Simulation summary

We ran r2SCAN+D3(BJ)-ATM on RbK2NaBr4 in P2/m (+3% biaxial strain in the (001) plane, other dimensions held) and found that its energy relative to the unstrained cell is 6.850 meV/atom and its mean in-plane stress, positive in tension is 0.994 GPa.
We ran PET-MAD-S 1.6+D3(BJ) (machine-learned potential) on AuK2Cs3Sb2 in R-3m, No. 166 and found that its bulk modulus is 17 GPa.
When Zr3VRu4 in Im-3m is calculated with DFT (PBEsol), the energy of mixing from VRu and ZrRu in the Pm-3m structure is 80.71 meV/atom, the Poisson's ratio (Hill average) is 0.328, the longitudinal speed of sound in a polycrystal is 5.776 km/s, the transverse speed of sound in a polycrystal is 2.924 km/s and the elastic Debye temperature is 387.6 K.
When SnCdPbS3 in P3m1, No. 156 ((0001)-plane biaxial strain: +0.75%) is calculated with HISS, the lowest optical phonon at the zone centre (negative if imaginary) is -36.65 cm⁻¹.
We ran HSE06 hybrid DFT on TaMoRu3Ag3 in P-6m2 and found that its density of states within about 0.2 eV of the Fermi level is 0.597 states/eV per atom.
When WIrO4 in I41md, No. 109 is calculated with HSE12s, the volume is 10.9 Å³ per atom.
When AlIr2Sn2 in P-3m1 is calculated with DFT (PBEsol), the elastic constant C33 is 238.7 GPa, the elastic constant C44 is 68.89 GPa, the Drude plasma energy (mean over directions) is 4.288 eV, the Drude plasma energy (in the basal plane) is 4.725 eV, the Drude plasma energy (along c) is 3.241 eV and the resistivity times mean free path, ρλ (mean over directions) is 20.25 10⁻¹⁶ Ω m².
When Sr2ZnO2ClBr in I4mm is calculated with DFT (PBEsol), the lowest optical phonon at the zone centre (negative if imaginary) is 79.91 cm⁻¹, the mean electronic relative permittivity is 4.019, the long-wavelength refractive index (mean over directions) is 2.005 and the birefringence (extraordinary less ordinary index) is 0.002.
We ran r2SCAN meta-GGA on InTaSe4 in P2/c (+1% uniaxial strain along [100]) and found that its volume is 25.1 Å³ per atom.
We ran SevenNet-0 (machine-learned potential) on Ca3Sn2PbTe6 in C2/m and found that its volume is 34.1 Å³ per atom.
When LaRb2CsI6 in R3, No. 146 is calculated with HSE06 hybrid DFT, the computed band gap is 4.79 eV.
We ran MS0 on AlMoTi2N2 in Imm2, No. 44 and found that its formation energy is -0.82 eV per atom.
When 2H-tantalum(IV) sulfide in P63/mmc, No. 194 ((0001)-plane biaxial strain: -3%) is calculated with DFT-LDA, the density of states within about 0.2 eV of the Fermi level is 0.721 states/eV per atom, the energy relative to the unstrained cell is 30.13 meV/atom and the mean in-plane stress, positive in tension is -9.239 GPa.
We ran r2SCAN meta-GGA on Zn2Rb2OSeS in Cm, No. 8 and found that its mean electron effective mass is 0.26 electron masses.
We ran HSE06 hybrid DFT on GaLiK2F6 in Fm-3m, No. 225 (keeping the K2LiAlF6 lattice) and found that its computed smallest direct gap is 9.227 eV.
When PdTlRbF3Br in Pm, No. 6 ((001)-plane biaxial strain: -2%) is calculated with r2SCAN meta-GGA, the lattice constant a is 6.274 Å, the lattice constant b is 3.777 Å, the lattice constant c is 6.639 Å, the density is 5.799 g/cm³, the mean distance to the nearest neighbour is 2.272 Å and the shortest distance from Rb to its first shell of neighbours is 2.800 Å.